DFT results

## low-k organosilicate glass (SiCOH) with a 2:3 CH3:Si ratio (Si27C18O45H54 supercell), one CO molecule, at the bottleneck of one simulation cell, centered 2.22 Å from the nearest atom of the unperturbed glass, shortest guest–host contact C···H 2.38 Å
r2SCAN+rVV10 results
remark: the glass is a bond-switching model; a lower path may be missing; the top is approximate, as no saddle converged
site-to-site jump distance across the barrier: 2.1 angstrom
maximum displacement of any glass atom between the initial and final states of the hop: 1.7 angstrom
E_m of that single hop from its higher-energy site (coarser settings): 0.06 eV
energy barrier for that single jump from its lower-energy side at coarser settings: 0.09 eV

## B/P co-doped amorphous silica (3 B and 2 P per 14 Si, Si28B6P4O75 supercell), one CO2 molecule, at the bottleneck in one glass model, encircled by 5 Si, 3 B, 1 P and 9 O atoms, centred 1.69 Å from the closest atom of the undistorted host, tightest contact 2.37 Å from guest C to host O
r2SCAN+rVV10 results
remark: the glass is a bond-switching model
site-to-site jump distance across the barrier: 4.3 angstrom
maximum displacement of any glass atom between the initial and final states of the hop: 1.2 angstrom
E_m of that single hop from its higher-energy site (coarser settings): 0.16 eV
energy barrier for that single jump from its lower-energy side at coarser settings: 1.72 eV

## glassy SiO2, one NO molecule, at the bottleneck of one simulation cell, in a ring of 9 Si and 9 O, centered 2.25 Å from the nearest atom of the unperturbed glass, shortest O–O contact 2.51 Å
r2SCAN+rVV10 results
remark: a learned potential made the glass; the search can miss sites where the gas takes an electron or reacts
site-to-site jump distance across the barrier: 6.1 angstrom
maximum displacement of any glass atom between the initial and final states of the hop: 0.3 angstrom
E_m of that single hop from its higher-energy site (coarser settings): 0.79 eV
energy barrier for that single jump from its lower-energy side at coarser settings: 0.99 eV

## organosilicate glass (SiCOH) with one methyl group to each Si (modelled as Si22C22O33H66), one Ar atom, at one cell's bottleneck, centred 1.66 Å from the nearest atom of the undisturbed glass, closest contact Ar to H 2.53 Å
r2SCAN+rVV10 results
remark: the glass is a bond-switching model; the gas only turns or shifts at the saddle; one of the path's saddles is unconfirmed, so the barrier may be too low
site-to-site jump distance across the barrier: 0.0 angstrom
maximum displacement of any glass atom between the initial and final states of the hop: 1.8 angstrom
E_m of that single hop from its higher-energy site (coarser settings): 0.09 eV
energy barrier for that single jump from its lower-energy side at coarser settings: 0.09 eV

## H-free amorphous silicon oxycarbide with 9 at.% C (Si42C10O64 model), one Xe atom, closest guest–host pair Xe···O at 2.70 Å, in one cell's bottleneck, bounded by a ring of 7 Si plus 7 O and centred 2.31 Å from the nearest atom of the glass without the guest
r2SCAN+rVV10 results
remark: the glass is a bond-switching model
site-to-site jump distance across the barrier: 10.2 angstrom
maximum displacement of any glass atom between the initial and final states of the hop: 0.0 angstrom
E_m of that single hop from its higher-energy site (coarser settings): 2.94 eV
energy barrier for that single jump from its lower-energy side at coarser settings: 3.06 eV